Calculated properties

ferroelectric orthorhombic HfO2, uniaxial [100] strain of +1%; r²SCAN; longest O–X distance (X = first-shell neighbor) 2.269 Å; mean lateral strain ε_lat -0.226 %
Mg2Zn2STe3 [#25], cell parameters taken from Mg2Cd2STe3; PBEsol0+SOC (remark: without LO-TO splitting); highest phonon wavenumber at q = 0 (without LO–TO splitting) 300 cm-1
Hf2MoCu [#225]; PET-OMAD-S (machine-learned potential) (remark: without LO-TO splitting); highest phonon wavenumber at q = 0 (without LO–TO splitting) 178 cm-1
NiPtCu8 [P4/m], +1.6% biaxial strain in the (001) plane; r²SCAN (remark: without LO-TO splitting); highest phonon wavenumber at q = 0 (without LO–TO splitting) 251 cm-1
ScAgIn2 [#225]; HSE06; mean atomic volume 21.4 A^3/atom
RbTlBa2Cl6 [#146]; r²SCAN; formation enthalpy -2.39 eV atom⁻¹
V2Rh [#227], cell parameters taken from Fe2Rh; PBEsol; electronic density of states near the Fermi level (within about 0.2 eV) 0.445 states/eV per atom
SrGe2Bi [#123]; vdW-DF3-opt1; lowest zone-centre optic mode frequency (negative when imaginary) -83.70 cm-1
PdSb2 [#58]; HSE06; formation enthalpy -0.44 eV atom⁻¹
VNi [#11], uniaxial [010] strain of -0.8%; LDA; mean atomic volume 11.1 A^3/atom
BaZnOTe [P3m1]; HISS+SOC (remark: without LO-TO splitting); highest phonon wavenumber at q = 0 (without LO–TO splitting) 534 cm-1
Ge3Si11 [R3m]; Tersoff (force field); G_VRH 53.83 GPa; E_Hill 135.3 GPa; elastic stiffness constant C11 174.7 GPa; elastic stiffness constant C12 57.40 GPa; elastic stiffness constant C13 46.47 GPa; elastic stiffness constant C33 184.3 GPa
CsLiTa2O6 [Pmm2]; PBEsol; lowest zone-centre optic mode frequency (negative when imaginary) 76.15 cm-1; average ε_∞ 5.033; average lattice thermal conductivity at room temperature 6.886 W/m-K; lattice thermal conductivity (κ_xx + κ_yy + κ_zz)/3 at room temperature with one isotope per element 6.901 W/m-K; n_∞ (orientational average) 2.244
Hf2GaP [#194]; r²SCAN; mean atomic volume 19.0 A^3/atom
Na2GaI3 [Immm]; PBEsol; reciprocal of the direction-averaged inverse hole effective mass 0.547 m_0; G_VRH 9.01 GPa; E_Hill 23.22 GPa; ν_VRH 0.289; polycrystalline longitudinal sound velocity 2.709 km/s
Sn2GeSi [#42], under biaxial strain of -1.5% in the (100) plane, other dimensions fixed; PBEsol; electronic density of states near the Fermi level (within about 0.2 eV) 0.115 states/eV per atom; E_strained − E_unstrained 4.675 meV per atom; average of the two in-plane principal stresses (tension taken as positive) -1.746 GPa
TaB2 [#59], cell parameters taken from WB2; r2SCAN+rVV10; electronic density of states near the Fermi level (within about 0.2 eV) 0.458 states/eV per atom
CdSnAsSb [#24]; PBEsol; mean atomic volume 31.0 A^3/atom
K2RbBiF6 [#146], under biaxial strain of +3% in the (11-20) plane, other dimensions fixed; PBEsol; E_strained − E_unstrained 6.065 meV per atom; average of the two in-plane principal stresses (tension taken as positive) 1.451 GPa
ScGeSbTe4 [#160], under biaxial strain of -1.5% in the (0001) plane; r2SCAN+rVV10; electronic density of states near the Fermi level (within about 0.2 eV) 0.108 states/eV per atom; E_strained − E_unstrained 3.443 meV per atom; average of the two in-plane principal stresses (tension taken as positive) -1.225 GPa
CsKNaP [P-3m1]; HSE06; unit-cell edge length a 5.189 Å; cell parameter along the c axis 12.65 Å; crystal density 2.545 g cm⁻³; avg. NN distance r_NN 3.257 Å
NbPd2 [#71], under biaxial strain of -1% in the (100) plane; HSE06 (remark: without LO-TO splitting); highest phonon wavenumber at q = 0 (without LO–TO splitting) 208 cm-1
HfSn3S6Se2 [R-3m]; PBEsol; theoretical E_gap 0.37 eV
YIn2BiSeS3 [#6]; LDA (remark: doubtful: it includes the strain energy of another functional's geometry); formation enthalpy -0.88 eV atom⁻¹
Ag3Ga [#221], under biaxial strain of -1.6% in the (111) plane; PET-OMat-S (machine-learned potential); E_strained − E_unstrained 4.184 meV per atom; average of the two in-plane principal stresses (tension taken as positive) -2.408 GPa
NaLaSnO4 [#129]; HSE06; theoretical minimum direct band gap 3.998 eV
BaLaMg2 [#123]; r²SCAN (remark: without LO-TO splitting); highest phonon wavenumber at q = 0 (without LO–TO splitting) 185 cm-1
ZrMg5 [#10]; SCAN+rVV10; electronic density of states near the Fermi level (within about 0.4 eV) 0.630 states/eV per atom
Ca2PdZn2 [#12]; HSE06; theoretical E_gap 0.00 eV
SrPtH4 [#71]; SevenNet-0 (machine-learned potential); G_VRH 6.63 GPa; E_Hill 18.73 GPa; ν_VRH 0.413; polycrystalline longitudinal sound velocity 2.740 km/s; transverse wave speed c_T in a polycrystalline solid 1.056 km/s; Debye temperature from elastic constants 150.3 K
BaLaZn2Sb2 [P-3m1]; PBEsol (remark: doubtful); (ρλ)_c 21.77 10⁻¹⁶ Ω m²
Zn2STe [#156], under biaxial strain of +2.4% in the (11-20) plane, other dimensions fixed; Stillinger-Weber (force field) (remark: without LO-TO splitting); highest phonon wavenumber at q = 0 (without LO–TO splitting) 408 cm-1